First-principles data

* Rh2Ge3Te3(001) surface (P1): r2SCAN+rVV10 E_surf 0.80 J/m^2